r²SCAN run on TlRu2(P2O7)2 [P-1] finished: Tl 6s orbital occupancy per atom = 1.9, DOS-weighted average of E − E_VBM over occupied Tl 6s states = -3.33 eV, Tl 6p orbital occupancy per atom = 0.4, DOS-weighted average of E − E_VBM over occupied Tl 6p states = -5.21 eV, Ru 4d orbital occupancy per atom = 6.0, DOS-weighted average of E − E_VBM over occupied Ru 4d states = -3.17 eV
r²SCAN run on KYbMo2O8 [Pbcn] finished: Mo 4d orbital occupancy per atom = 3.4, DOS-weighted average of E − E_VBM over occupied Mo 4d states = -4.00 eV, O 2p orbital occupancy per atom = 4.8, DOS-weighted average of E − E_VBM over occupied O 2p states = -2.28 eV